{"compound": "hydroxylated monoclinic ZrO2 (-111) facet with 4.5 μ-OH groups per nm²", "system": "surface Zr atom (bonded to 7 O, and to O of the adsorbate; 1.7 Å below the adsorbate-free surface's top heavy atom) beside adsorbed atomic O, areal coverage of 0.75 per square nanometer", "method": "HSE06 ΔSCF on r2SCAN+rVV10 geometries", "remark": "its lab check passed, but had no case like this; a bond of the surface opens; less sure for a transition metal in a compound", "E_B(Zr 3d5/2) − E_B(substrate Zr 3d5/2) [eV]": 0.19}